Calculations on GeF2 (Pnma, orthorhombic) (anion: F) with r2SCAN+D4 yield an energy of hydrolysis to HF of 0.02 eV per H₂O.